Computed values

formula & case & functional & remark & result \\
\hline
amorphous InGaZnO4 of low density (5.53 g/cm³) & H atom (neighbours In at 1.72 Å (which has 4 O); nearest O at 2.46 and 2.97 Å) at interstitial H (charge -1; as H on metal; nearest metals In at 1.7 Å, Zn at 2.7 Å, In at 2.7 Å, Zn at 3.9 Å and Ga at 3.9 Å) & HSE06 on r2SCAN geometries & such values missed their lab check, which had only other elements; a learned potential made the glass; usually not the lowest form at this charge; includes a lasting rearrangement of the glass & ²H quadrupole coupling constant C_Q 0.056 MHz; electric field gradient asymmetry parameter 0.05 \\
amorphous form of In₂O₃ & O atom (bonded to 3 In; 1.81 Å from the defect) at interstitial H (charge -1; as a hydroxyl; nearest metals In at 2.6 Å, In at 2.7 Å, In at 3.0 Å, In at 3.2 Å and In at 3.2 Å) & r2SCAN & not checked against measurements; a learned potential made the glass; it may ionize in a larger cell; metals trap two of the electrons, and in HSE06 such forms are almost never as stable as charge +1; includes a lasting rearrangement of the glass; without the cell's charged background, about 0.2 eV higher per unit of positive charge; with the core hole its sign may differ & initial-state O 1s core-level shift (CLS) from the mean O binding energy in the defect-free film 0.07 eV; initial-state O 1s core-level binding energy shift relative to the same atom in the defect-free structure 0.47 eV \\
GaN(10-10), with one F on each top Ga and one H on each top N & band of the N-H stretch of hydrogen-bonded NH bonded to three Ga (6 modes per cell), 1.0 nm² cell & r2SCAN+rVV10 & - & d_avg of the bonds involved in the stretching mode 1.027 Å; Cartesian IFC between the bonded atoms in the bond direction 37.9 eV/Å²; H···F hydrogen-bond length 2.17 Å \\
gaseous TaF5(OH2) & name: aquapentafluorotantalum & ωB97X-D3(BJ) & - & ∠(F–Ta–O)_max 178 deg \\